Computed values

PBE run on BaNiS2 in P4/nmm, uniaxially strained by +1% along [001] finished: DOS within ~0.2 eV of EF = 0.501 states/eV per atom, E_strain = 0.568 meV atom⁻¹, uniaxial stress (tension positive) = 0.925 GPa